r2SCAN+rVV10 predicts that amorphous La49Ti23Zr16Hf12 oxide (remark: a learned potential made the glass) has a volumetric mass density of 6.08 g/cm3.
r²SCAN gives amorphous zirconium-gold-boron (63 at.% Zr, 15 at.% Au and 22 at.% B) (remark: a learned potential made the glass) a mass per unit volume of 7.955 g/cm3, a mean coordination number of 11.61, a bond length averaged over all bonds of 2.969 Å and an energy of formation of -0.316 eV/atom.